r2SCAN+rVV10 gives the Pt(001)/P4mm-PbTiO3(001)/Pt(001) junction in short circuit (17 cation planes thick, ending in PbO, fcc Pt strained to fit the film, abrupt single-domain model, with Ba in place of all the outermost cations at its top interface, polarized toward the top interface, at the interface that the polarization points away from) (remark: not checked against measurements) a number of contacts per unit area between film O and electrode Pt atoms of 6.6 per nm², a minimum O(film)–Pt(electrode) interatomic distance d_min of 2.02 Å, a mean interfacial bond length between film O and electrode Pt of 2.02 Å, a number of contacts per unit area between film Pb and electrode Pt atoms of 6.6 per nm², a minimum Pb(film)–Pt(electrode) interatomic distance d_min of 2.72 Å and a mean interfacial bond length between film Pb and electrode Pt of 2.72 Å.
r2SCAN+rVV10 predicts that a shorted capacitor of polar (Pca21) Hf0.5Zr0.5O2 (111) between Pt(111) electrodes (6 cation planes thick, ordered alloy, fcc Pt strained to fit the film, abrupt single-domain model, polarization counted from cubic fluorite, with 1/2 O removed for each outermost cation at its top interface, polarized toward the top interface, at the interface that the polarization points away from) (remark: not checked against measurements; an electrode reconstructed) has a number of contacts per unit area between film O and electrode Pt atoms of 6.6 per nm², a minimum O(film)–Pt(electrode) interatomic distance d_min of 2.02 Å, a mean interfacial bond length between film O and electrode Pt of 2.12 Å, a number of contacts per unit area between film Hf and electrode Pt atoms of 13.3 per nm², a minimum Hf(film)–Pt(electrode) interatomic distance d_min of 3.05 Å and a mean interfacial bond length between film Hf and electrode Pt of 3.45 Å.